Calculated properties

MgHf₂Pd₃ [P3̄m1]
functional: r²SCAN
⟨q_Bader⟩(Mg): 1.57 e
⟨q_Bader⟩(Hf): 1.69 e
⟨q_Bader⟩(Pd): -1.65 e

Cu2AuSi [Pnma]
functional: r²SCAN
⟨q_Bader⟩(Cu): 0.13 e
⟨q_Bader⟩(Au): -0.64 e
⟨q_Bader⟩(Si): 0.38 e

V₂RuPt [C2/m]
functional: r²SCAN
⟨q_Bader⟩(V): 1.10 e
⟨q_Bader⟩(Ru): -0.77 e
⟨q_Bader⟩(Pt): -1.43 e

NiPtO₂ [R3̄m]
functional: r²SCAN+U
⟨q_Bader⟩(Ni): 1.39 e
⟨q_Bader⟩(Pt): 0.62 e
⟨q_Bader⟩(O): -1.01 e

FrSr2AtO6 [R3]
functional: r²SCAN
⟨q_Bader⟩(Fr): 0.87 e
⟨q_Bader⟩(Sr): 1.64 e
⟨q_Bader⟩(At): 3.26 e
⟨q_Bader⟩(O): -1.24 e

Nb₂Cu₃Zn [P6₃/mmc]
functional: r²SCAN
⟨q_Bader⟩(Nb): 0.84 e
⟨q_Bader⟩(Cu): -0.48 e
⟨q_Bader⟩(Zn): -0.24 e

Y₃IrAl₃SnGe [P6̄]
functional: r²SCAN
⟨q_Bader⟩(Y): 1.60 e
⟨q_Bader⟩(Ir): -4.23 e
⟨q_Bader⟩(Al): 1.26 e
⟨q_Bader⟩(Sn): -2.15 e
⟨q_Bader⟩(Ge): -2.20 e

ScTaIr₂ [Pm]
functional: r²SCAN
⟨q_Bader⟩(Sc): 1.60 e
⟨q_Bader⟩(Ta): 1.43 e
⟨q_Bader⟩(Ir): -1.52 e